[r²SCAN] Ca2Ir3Si (space group #166), As(Si) defect, 1 out of 4: density of states within about 0.4 eV of the Fermi level = 0.571 states/eV per atom
[GGA-PBEsol] Fe6Co5Pt (space group P-3m1), Al substituting for Fe (next to 8 Co and 6 Fe), 1 in 18: density of states within about 0.4 eV of the Fermi level = 0.931 states/eV per atom, spin polarisation near the Fermi level = -65.36 %, net spin moment of the cell = 73.65 μB, largest spin moment on one atom = 2.787 μB
[LDA] Ir2AuZn4 (space group #65), Va(Zn)^0 defect (11-fold site), calculated in a cell of 28 atoms: density of states within about 0.4 eV of the Fermi level = 0.376 states/eV per atom
[GGA-PBEsol] La8SiBi5 (space group #82), Si(Bi)^0 defect (site 2 of 2), calculated in a cell of 28 atoms: density of states within about 0.4 eV of the Fermi level = 0.877 states/eV per atom
[HSE06] rock salt hafnium mononitride: density of states within about 0.4 eV of the Fermi level = 0.256 states/eV per atom
[LDA] Ag6Cu5Al (space group Amm2), neutral Ag vacancy (next to 6 Ag and 6 Cu), 36-atom cell: density of states within about 0.4 eV of the Fermi level = 0.316 states/eV per atom
[HSE06] Ir7Al (space group #225): density of states within about 0.4 eV of the Fermi level = 0.546 states/eV per atom
[HSE06] C15 TaV2 (space group #227): density of states within about 0.4 eV of the Fermi level = 1.146 states/eV per atom
[HSE06+D3(BJ)] PtPdS4 (space group #12): density of states within about 0.4 eV of the Fermi level = 0.130 states/eV per atom
[mBEEF] Hf5Fe2Au (space group #140): density of states within about 0.4 eV of the Fermi level = 0.824 states/eV per atom
[mBEEF] Nb4TaIr11 (space group #38), small pair separation: density of states within about 0.4 eV of the Fermi level = 0.508 states/eV per atom
[r²SCAN] ScNi4As2 (space group #136): density of states within about 0.4 eV of the Fermi level = 0.708 states/eV per atom
[BEEF-vdW] NbMoSeTe3 (space group #156), Mo(Se)^0 defect, calculated in a cell of 24 atoms: density of states within about 0.4 eV of the Fermi level = 0.255 states/eV per atom, net spin moment of the cell = 0.001 μB, largest spin moment on one atom = 0.000 μB
[GGA-PBEsol] Ir5GaAl4 (space group P4/mmm), neutral Ir-on-Al antisite (site 2 of 2), 40-atom cell: density of states within about 0.4 eV of the Fermi level = 0.429 states/eV per atom
[r2SCAN+SOC] HfRuGe (space group #9), Sn(Ge) defect (next to 3 Hf and 6 Ru), 1 out of 12: density of states within about 0.4 eV of the Fermi level = 0.351 states/eV per atom
[GGA-PBEsol] Ti5IrGa2 (space group I4/mmm), neutral Ga vacancy, 32-atom cell: density of states within about 0.4 eV of the Fermi level = 0.880 states/eV per atom